Simulation summary

Formula & Space group & Functional & Result \\
\hline
Ga₃Rh₂NiTi₃ & P6̄2m, #189 & r2SCAN & nearest-neighbour bond length d(Ni–Ga) 2.43 angstrom; nearest-neighbour bond length d(Rh–Ga) 2.60 angstrom; nearest-neighbour bond length d(Ti–Rh) 2.66 angstrom \\
Ni2Cu7Zn3 & I4/mmm & r2SCAN & nearest-neighbour bond length d(Cu–Zn) 2.53 angstrom; nearest-neighbour bond length d(Ni–Cu) 2.53 angstrom \\
Ni₁₄CrGe & P4/mmm, #123 & r2SCAN & shortest Ni–Ni distance 2.46 angstrom; nearest-neighbour bond length d(Cr–Ni) 2.48 angstrom; nearest-neighbour bond length d(Ni–Ge) 2.48 angstrom \\
SmKFr₂F₆ & Fm3̄m, #225 & r2SCAN & nearest-neighbour bond length d(Sm–F) 2.24 angstrom; nearest-neighbour bond length d(K–F) 2.57 angstrom; nearest-neighbour bond length d(Fr–F) 3.40 angstrom \\